r²SCAN+D3(BJ) run on Al2BiLaO6 [P4/nbm, No. 125] finished: hole mass (harmonic mean over directions) = 1.047 m_e, energy relative to the I-42m order = 4.161 meV/atom